First-principles data

Sr2MgHgP2F2(102) (P-4m2, tetragonal) by r2SCAN+rVV10 => surface energy 0.7 J/m²
Ti15S28 (P321, trigonal) by r2SCAN+rVV10 => density 3.19 g/cm³, energy above competing phases 21 meV/atom, cohesive energy 5.25 eV/atom, states at Fermi level 0.46 per eV per atom
Mg9ScZr8N18 (C2/m, monoclinic) by r²SCAN => volume 11 Å³ per atom
Hf(CN2)2 (hafnium carbodiimide) (Pbcn, orthorhombic) by r²SCAN => density 3.80 g/cm³, energy above competing phases 25 meV/atom, cohesive energy 6.45 eV/atom